First-principles data

Q: What does transition-state theory on optB88-vdW//r2SCAN+rVV10 give for the reaction Ru(tmm)(CO)3 → Ru(tmm)(CO)2* + CO (Ru(tmm)(CO)3 = tricarbonyl(trimethylenemethane)ruthenium) at a full inhibitor layer of trimethoxy(propyl)silane (bound by Si(nPr)(OMe)3 + H* → SiC5H13O2* + CH4O; 2.8 per nm²), less one molecule per cell, on amorphous SiO₂ with 4.1 OH/nm² (1.45 nm² cell, gas at 10 Pa) (remark: not checked against measurements; an unconfirmed saddle; one patch of a glass that a learned potential made; the slab has a lower form; with estimated vibrations)?
A: The Arrhenius activation energy for reaction from the adsorbed state (250 °C) is 1.80 eV, the log10[k(250 °C)/s⁻¹] for the adsorbed precursor state reacting is -5.4, the log kb (base 10, backward reaction, s⁻¹) at 250 °C is 9.6 and the log10 of the reaction probability per impingement at T = 250 °C is -13.6.

Q: What does transition-state theory on HSE06-D3(BJ)//r2SCAN+rVV10 give for the reaction Ru(tmm)(CO)3 → Ru(tmm)(CO)2* + CO (Ru(tmm)(CO)3 = tricarbonyl(trimethylenemethane)ruthenium) at a full inhibitor layer of trichloro(propyl)silane (bound by Si(nPr)Cl3 + H* → SiC3H7Cl2* + HCl; 2.6 per nm²), less one molecule per cell, on amorphous Si₃N₄, surface groups: 4.3 NH₂/nm² + 4.3 NH/nm² (1.16 nm² cell, gas at 10 Pa) (remark: not checked against measurements; an unconfirmed saddle; its edge-sharing tetrahedra may be unusually reactive; one patch of a glass that a learned potential made; the slab has a lower form; with estimated vibrations)?
A: The Arrhenius activation energy for reaction from the adsorbed state (250 °C) is 1.98 eV, the log10[k(250 °C)/s⁻¹] for the adsorbed precursor state reacting is -5.6, the log kb (base 10, backward reaction, s⁻¹) at 250 °C is 10.7 and the log10 of the reaction probability per impingement at T = 250 °C is -19.1.